DFT results

- zinc blende Si₀.₅Ge₀.₅, point defect Ta_Si, an ordered alloy, charge -1, spin 1, about Td symmetry, nucleus: Si with 4 Ge at 2.39 to 2.40 Å, 3.96 Å from the atom with the most spin, mean of 12 alike: r²SCAN on HSE06 geometries ∫(ρ↑ − ρ↓) dV over the atom's Voronoi cell 0.021 electrons
- 4H-carborundum, Fᵢ–S_C center, 4H polytype, charge 0, spin 1/2, on the hexagonal site of C, about Cs symmetry, nucleus: Si with 4 C at 1.88 to 1.89 Å, 2.73 Å from the atom with the most spin: DD-PBE0 on HSE06 geometries (remark: probably depends on the cell's size; a mean over unlike nuclei or directions) ∫(ρ↑ − ρ↓) dV over the atom's Voronoi cell 0.049 electrons
- diamond cubic elemental silicon, Se_Si–Ge_Si center, charge +1, spin 1/2, about C3v symmetry, nucleus: Si with 4 Si at 2.35 to 2.36 Å, 7.93 Å from the atom with the most spin, mean of 3 alike: HSE06 (remark: probably depends on the cell's size) ∫(ρ↑ − ρ↓) dV over the atom's Voronoi cell 0.009 electrons, atomic s spin population ρs (PAW sphere) 0.001 electrons, integrated p spin density inside the atomic PAW sphere 0.001 electrons, d-orbital spin population in the atom's PAW sphere 0.001 electrons
- monoclinic hafnium dioxide in P2₁/c, Mg_Hf–C_O center, charge -1, spin 1/2, on the O site with 3 Hf at a mean 2.08 Å, about C1 symmetry, nucleus: Hf with 6 O at 1.98 to 2.32 Å and 1 C at 2.47 Å, 2.47 Å from the atom with the most spin: PBEsol on HSE06 geometries (remark: this charge is never the stable one) ∫(ρ↑ − ρ↓) dV over the atom's Voronoi cell 0.063 electrons
- zinc-blende InP in F-43m, In on P's site, charge +3, spin 1/2, about Cs symmetry, nucleus: P with 4 In at 2.54 to 2.56 Å, 7.39 Å from the atom with the most spin, mean of 2 alike: DD-PBE0 on HSE06 geometries (remark: this charge is never the stable one) ∫(ρ↑ − ρ↓) dV over the atom's Voronoi cell 0.017 electrons
- HfZrO4 in Pc, Si on Hf's site next to interstitial O, polar orthorhombic phase, Hf and Zr in alternate (001) planes, charge -1, spin 1/2, about C1 symmetry, nucleus: Hf with 7 O at 2.04 to 2.22 Å, 3.42 Å from the atom with the most spin: HSE06 (remark: this charge is never the stable one) ∫(ρ↑ − ρ↓) dV over the atom's Voronoi cell 0.003 electrons, d-orbital spin population in the atom's PAW sphere 0.001 electrons
- hexagonal lanthanum(III) oxide in P3̄m1, F_O–Al_La center, charge 0, spin 1/2, on the O site with 6 La at a mean 2.73 Å, about C1 symmetry, nucleus: La with 6 O at 2.34 to 2.94 Å and 1 F at 2.72 Å, with the most spin: DD-PBE0 on HSE06 geometries (remark: the cell is far too small for this state) ∫(ρ↑ − ρ↓) dV over the atom's Voronoi cell 0.135 electrons
- wurtzite zinc(II) oxide, N_O–Ag_Zn center, charge -1, spin 1/2, about C3v symmetry, nucleus: Ag with 1 N at 2.14 Å and 3 O at 2.25 to 2.26 Å, part of the defect, 2.14 Å from the atom with the most spin: HSE06 ∫(ρ↑ − ρ↓) dV over the atom's Voronoi cell 0.237 electrons, atomic s spin population ρs (PAW sphere) 0.004 electrons, integrated p spin density inside the atomic PAW sphere 0.015 electrons, d-orbital spin population in the atom's PAW sphere 0.175 electrons, f-electron spin density integrated over the atomic PAW sphere 0.001 electrons
- monoclinic zirconium oxide, Ta_Zr–Si_Zr center, charge 0, spin 1/2, about C1 symmetry, nucleus: Zr with 7 O at 2.04 to 2.28 Å, 3.47 Å from the atom with the most spin: r²SCAN on HSE06 geometries (remark: this charge is never the stable one) ∫(ρ↑ − ρ↓) dV over the atom's Voronoi cell 0.013 electrons
- diamond-cubic germanium, point defect Crᵢ, at the measured lattice, charge +1, spin 5/2, about Td symmetry, nucleus: Ge with 4 Ge at 2.43 to 2.51 Å and 1 Cr at 2.58 Å, 2.58 Å from the atom with the most spin, mean of 4 alike: r²SCAN on HSE06 geometries ∫(ρ↑ − ρ↓) dV over the atom's Voronoi cell 0.060 electrons
- cubic Y2O3 in Ia-3, Ca on Y's site next to N on O's site, charge +1, spin 1/2, on the Y site with 6 O at a mean 2.28 Å, about C1 symmetry, nucleus: Y with 5 O at 2.21 to 2.33 Å and 1 N at 2.61 Å, 2.61 Å from the atom with the most spin: DD-PBE0 on HSE06 geometries ∫(ρ↑ − ρ↓) dV over the atom's Voronoi cell 0.015 electrons
- sinoite (disilicon dinitride oxide), point defect Ni_Si, charge -1, spin 3/2, about C1 symmetry, nucleus: Si with 1 O at 1.63 Å and 3 N at 1.68 to 1.73 Å, 3.0 Å from the atom with the most spin: r²SCAN on HSE06 geometries ∫(ρ↑ − ρ↓) dV over the atom's Voronoi cell 0.008 electrons
- quartz (silicon dioxide) in P3₂21, Cuᵢ–C_O center, charge +2, spin 1/2, about C1 symmetry, nucleus: Si with 3 O at 1.57 to 1.68 Å and 1 C at 1.84 Å, 1.84 Å from the atom with the most spin: DD-PBE0 on HSE06 geometries (remark: may be spin-contaminated) ∫(ρ↑ − ρ↓) dV over the atom's Voronoi cell 0.031 electrons
- zinc-blende GaP in F-43m, vacancy of P next to interstitial H, charge -1, spin 1/2, about Cs symmetry, nucleus: P with 4 Ga at 2.35 to 2.40 Å, 2.4 Å from the atom with the most spin: PBEsol on HSE06 geometries ∫(ρ↑ − ρ↓) dV over the atom's Voronoi cell 0.070 electrons